{"compound": "Sr4Te3", "space_group": "R-3m, #166", "system": "neutral Sr-site vacancy (6-fold site), 28-atom cell, Sr-rich", "method": "PBEsol", "energy of formation [eV]": 2.98}
{"compound": "L10 AuCu(101) slab", "system": "15.5 Å film", "method": "WC", "remark": "doubtful", "density of states N(E) averaged over approximately EF ± 0.2 eV [states/eV per atom]": 0.291}
{"compound": "Sc2HfPd3Ge3", "space_group": "Amm2, #38", "system": "neutral antisite Ge on the Sc sublattice, 36-atom cell, from the pure elements", "method": "vdW-DF3-opt2", "remark": "doubtful: it includes the strain energy of another functional's geometry", "energy of formation [eV]": 3.22}
{"compound": "CuGeAsS", "space_group": "R3m", "system": "(11-20) surface, 9.6 Å film", "method": "r²SCAN-L", "electron affinity χ [eV]": 4.66}
{"compound": "NaCuF3", "space_group": "Pnma", "system": "(100) surface, 11.1 Å film", "method": "r2SCAN", "remark": "doubtful: two programs disagree under PBEsol", "largest atomic spin magnetic moment [Bohr magnetons]": 0.783}
{"compound": "PdV2Te6", "space_group": "C2/m, #12", "method": "rVV10", "net magnetization [Bohr magnetons per atom]": 0.27}
{"compound": "Cs2Rb2Ag3AuS2Se2", "space_group": "P1, #1", "method": "PBEsol", "remark": "doubtful: it relaxed to a cell whose proportions differ from the given one's by over 8%", "electron effective mass m* [mₑ]": 0.43}
{"compound": "Ti2Co6B", "space_group": "Fm-3m, #225", "method": "PBEsol", "remark": "without LO-TO splitting", "ω_max(Γ) [cm⁻¹]": 727}
{"compound": "Li2La4AgAuO4Se4", "space_group": "I-42m, #121", "method": "MACE-MPA-0 (machine-learned potential)", "polycrystalline shear modulus in the Voigt-Reuss-Hill approximation [GPa]": 29.38, "Young's modulus E in the Hill approximation [GPa]": 77.19, "highest Γ-point phonon frequency of the simulation cell [cm⁻¹]": 490.4, "ΔE_mix vs. P-4m2 LiLa2AgO2Se2 and P-4m2 LiLa2AuO2Se2 [meV atom⁻¹]": -0.860, "VRH Poisson's ratio": 0.314, "polycrystalline longitudinal sound velocity [km s⁻¹]": 4.031}
{"compound": "Ta3NbV(100) slab", "space_group": "C2/m, #12", "system": "13.2 Å film", "method": "HSE12s", "electron work function [eV]": 3.63}
{"compound": "Ba2PbBr3I3", "space_group": "P-62m", "method": "r2SCAN", "formation energy per atom [eV/atom]": -1.98}
{"compound": "HfTaGe(101) slab", "space_group": "P4/nmm, #129", "system": "10.2 Å film", "method": "HSE06", "density of states N(E) averaged over approximately EF ± 0.2 eV [states/eV per atom]": 0.609}